Calculated properties

Q: What does r²SCAN molecular dynamics give for a recoiling Te atom in Sb2Te3 (tetradymite structure, bonded to 6 Sb, 140-atom cell at 0 K, at r2SCAN+rVV10's lattice, kicked along [0.66 -1 0.34 -0.02], 48° from pointing at a bonded neighbour, on a line that passes 0.9 Å from the Te atom 4.2 Å ahead, one trajectory after a recoil of 15.7 eV)?
A: The potential energy over the perfect crystal's (at 77.6 fs) is 6.49 eV, the potential energy over the perfect crystal's (at 120.57 fs) is 9.54 eV, the potential energy over the perfect crystal's (at 178.52 fs) is 10.28 eV, the potential energy over the perfect crystal's (at 261.02 fs) is 11.87 eV, the potential energy over the perfect crystal's (at 396.02 fs) is 9.17 eV and the potential energy over the perfect crystal's (at 591.02 fs) is 8.77 eV.

Q: What does PBEsol on r²SCAN geometries give for a primary knock-on sulfur atom in molybdenum(IV) sulfide (2H polytype, bonded to 3 Mo, 150-atom cell at 0 K, at r2SCAN+rVV10's lattice, kicked about 3° off [0001], 47° from pointing at a bonded neighbour, on a line that passes 0.2 Å from the S atom 3.1 Å ahead, one trajectory after a recoil of 32.6 eV) (remark: not checked against measurements)?
A: The potential energy over the perfect crystal's (at the trajectory's highest frame) is 23.04 eV.

Q: What does r²SCAN molecular dynamics give for a primary knock-on nitrogen atom in gallium mononitride (space group P6_3mc, hexagonal) (wurtzite structure, bonded to 4 Ga, 192-atom cell at 0 K, kicked along [0.45 -1 0.55 0.56], 32° from pointing at a bonded neighbour, on a line that passes 1.0 Å from the Ga atom 1.6 Å ahead, one trajectory after a recoil of 15.7 eV)?
A: The potential energy over the perfect crystal's (at 294.04 fs) is 11.37 eV and the potential energy over the perfect crystal's (at 439.57 fs) is 10.14 eV.

Task: estimate the r²SCAN molecular dynamics result for a primary knock-on fluorine atom in aluminum trifluoride (α-AlF3 structure, bonded to 2 Al, 176-atom cell at 0 K, kicked along [0.7 0.3 -1 0.95], 28° from pointing at a bonded neighbour, on a line that passes 0.8 Å from the F atom 5.0 Å ahead, one trajectory after a recoil of 42.8 eV).
Answer: potential energy over the perfect crystal's (at 30.38 fs) 22.63 eV, potential energy over the perfect crystal's (at 45.27 fs) 24.60 eV, potential energy over the perfect crystal's (at 67.17 fs) 27.78 eV, potential energy over the perfect crystal's (at 103.35 fs) 23.37 eV, potential energy over the perfect crystal's (at 150.91 fs) 21.71 eV and potential energy over the perfect crystal's (at 227.29 fs) 18.00 eV

Q: What does r²SCAN molecular dynamics give for a recoiling Sb atom in GaSb (space group F-43m) (bonded to 4 Ga, 144-atom cell at 0 K, kicked about 3° off [-1-1-1], 3° from pointing at a bonded neighbour, on a line that passes 0.1 Å from the Ga atom 2.6 Å ahead, one trajectory after a recoil of 8.29 eV)?
A: The potential energy over the perfect crystal's (at 8.04 fs) is 0.49 eV, the potential energy over the perfect crystal's (at 11.25 fs) is 1.02 eV, the potential energy over the perfect crystal's (at 18.1 fs) is 2.70 eV, the potential energy over the perfect crystal's (at 26.53 fs) is 4.18 eV, the potential energy over the perfect crystal's (at 35.44 fs) is 3.43 eV and the potential energy over the perfect crystal's (at 50.74 fs) is 2.53 eV.

Task: estimate the r²SCAN molecular dynamics result for a primary knock-on nitrogen atom in boron nitride (hexagonal BN structure, bonded to 3 B, 192-atom cell at 0 K, at r2SCAN+rVV10's lattice, kicked about 3° off [-1010], 3° from pointing at a bonded neighbour, on a line that passes 0.1 Å from the B atom 1.4 Å ahead, one trajectory after a recoil of 88.7 eV).
Answer: potential energy over the perfect crystal's (at 2.27 fs) 38.32 eV, potential energy over the perfect crystal's (at 3.75 fs) 24.68 eV, potential energy over the perfect crystal's (at 5.07 fs) 19.09 eV, potential energy over the perfect crystal's (at 7.7 fs) 28.15 eV, potential energy over the perfect crystal's (at 11.78 fs) 33.33 eV and potential energy over the perfect crystal's (at 17.43 fs) 37.90 eV

Task: estimate the r²SCAN molecular dynamics result for a primary knock-on hafnium atom in hafnium dioxide (monoclinic baddeleyite structure, axes a < b < c, β = 99°, bonded to 7 O, 192-atom cell at 0 K, kicked about 3° off [010], 38° from pointing at a bonded neighbour, on a line that passes 1.3 Å from the O atom 1.6 Å ahead, one trajectory after a recoil of 42.8 eV).
Answer: potential energy over the perfect crystal's (at 9.58 fs) 4.84 eV, potential energy over the perfect crystal's (at 12.96 fs) 6.93 eV, potential energy over the perfect crystal's (at 18.29 fs) 10.35 eV, potential energy over the perfect crystal's (at 28.03 fs) 12.21 eV, potential energy over the perfect crystal's (at 40.68 fs) 13.01 eV and potential energy over the perfect crystal's (at 62.06 fs) 24.14 eV

Task: estimate the r²SCAN molecular dynamics result for a primary knock-on sulfur atom in tungsten(IV) sulfide (2H polytype, bonded to 3 W, 150-atom cell at 0 K, at r2SCAN+rVV10's lattice, kicked along [-0.18 -0.82 1 0.12], 50° from pointing at a bonded neighbour, on a line that passes 0.8 Å from the W atom 3.9 Å ahead, one trajectory after a recoil of 11.9 eV).
Answer: potential energy over the perfect crystal's (at 442.15 fs) 9.01 eV

Q: What does r²SCAN molecular dynamics give for a primary knock-on indium atom in ordered In0.5Ga0.5As (CuAu-ordered zinc blende structure, bonded to 4 As, 144-atom cell at 0 K, kicked about 3° off [001], 50° from pointing at a bonded neighbour, on a line that passes 2.0 Å from the As atom 1.7 Å ahead, one trajectory after a recoil of 18.8 eV)?
A: The potential energy over the perfect crystal's (at 7.02 fs) is 0.70 eV, the potential energy over the perfect crystal's (at 11.13 fs) is 1.61 eV, the potential energy over the perfect crystal's (at 15.36 fs) is 2.67 eV, the potential energy over the perfect crystal's (at 22.02 fs) is 3.94 eV, the potential energy over the perfect crystal's (at 33.93 fs) is 4.28 eV and the potential energy over the perfect crystal's (at 49.04 fs) is 4.70 eV.

Task: estimate the r2SCAN meta-GGA result for a primary knock-on oxygen atom in disilicon dinitride oxide (sinoite structure, axes c < b < a, bonded to 2 Si, 200-atom cell at 0 K, kicked along [-0.39 1 -0.21], 48° from pointing at a bonded neighbour, on a line that passes 0.6 Å from the N atom 2.6 Å ahead, one trajectory after a recoil of 22.6 eV) (remark: not checked against measurements).
Answer: potential energy over the perfect crystal's (at the trajectory's highest frame) 18.28 eV

Task: estimate the HSE06 on r²SCAN geometries result for a recoiling W atom in WSe2 (2H polytype, bonded to 6 Se, 150-atom cell at 0 K, at r2SCAN+rVV10's lattice, kicked about 3° off [10-10], 65° from pointing at a bonded neighbour, on a line that passes 1.5 Å from the W atom 2.9 Å ahead, one trajectory after a recoil of 29.7 eV) (remark: not checked against measurements).
Answer: potential energy over the perfect crystal's (at the trajectory's highest frame) 26.66 eV

Q: What does PBEsol on r²SCAN geometries give for a primary knock-on phosphorus atom in gallium monophosphide (space group F-43m, cubic) (bonded to 4 Ga, 144-atom cell at 0 K, kicked along [-0.08 -1 -0.75], 33° from pointing at a bonded neighbour, on a line that passes 0.6 Å from the P atom 3.8 Å ahead, one trajectory after a recoil of 20.6 eV) (remark: not checked against measurements)?
A: The potential energy over the perfect crystal's (at the trajectory's highest frame) is 14.34 eV.

Q: What does r²SCAN molecular dynamics give for a primary knock-on carbon atom in carborundum (space group F-43m, cubic) (bonded to 4 Si, 184-atom cell at 0 K, kicked along [-0.2 -1 -0.57], 29° from pointing at a bonded neighbour, on a line that passes 0.9 Å from the Si atom 1.6 Å ahead, one trajectory after a recoil of 35.7 eV)?
A: The potential energy over the perfect crystal's (at 24.54 fs) is 21.67 eV, the potential energy over the perfect crystal's (at 36.86 fs) is 26.23 eV, the potential energy over the perfect crystal's (at 56.19 fs) is 27.11 eV, the potential energy over the perfect crystal's (at 80.79 fs) is 23.86 eV, the potential energy over the perfect crystal's (at 121.63 fs) is 21.33 eV and the potential energy over the perfect crystal's (at 181.05 fs) is 20.46 eV.

Q: What does r2SCAN meta-GGA give for a recoiling Sb atom in AlSb (space group F-43m) (bonded to 4 Al, 144-atom cell at 0 K, kicked along [-0.08 -1 -0.75], 33° from pointing at a bonded neighbour, on a line that passes 0.7 Å from the Sb atom 4.3 Å ahead, one trajectory after a recoil of 24.8 eV) (remark: not checked against measurements)?
A: The potential energy over the perfect crystal's (at the trajectory's highest frame) is 19.42 eV.